Measurements on ThGe (Fm-3m) find a density of 9.17 g/cm³ (theoretical). DFT (r2SCAN) predicts that ThGe (I4_1md) has a density of 8.89 g/cm³, an energy above competing phases of 383 meV/atom, a cohesive energy of 5.44 eV/atom and a states at Fermi level of 0.24 per eV per atom. DFT (r2SCAN) predicts that Gd8RhTa7O32 (C2) has a bulk modulus of 157 GPa. DFT (r2SCAN) gives Zn3TeS2 (Cc) an electronic permittivity by r2SCAN of 6.35. DFT (r2SCAN) predicts that Zr2ZnN3 (R3m) has a net moment of 0.00 μB per atom.